r2SCAN on HSE06 geometries gives Cu incorporated on the Zr sublattice in monoclinic ZrO2 (P2_1/c, No. 14) (charge -2, spin 1/2, about C1 symmetry, nucleus: Zr with 7 O at 2.01 to 2.31 Å, 3.6 Å from the atom with the most spin) (remark: not checked against measurements) a ⁹¹Zr nuclear quadrupole coupling constant (NQCC) of -30.2 MHz.